Calculated properties

BaSrAgAs in F-43m by RPA@r2SCAN -> formation energy from the elements -0.8 eV/atom
SrAcFeO₄ in I4mm, no. 107, parallel (FM) spin order by r²SCAN -> average DOS within approximately ±0.4 eV of the Fermi level 0.239 states/eV per atom, spin polarisation of the electronic states near the Fermi level -65.98 %, largest atomic spin magnetic moment 3.831 Bohr magnetons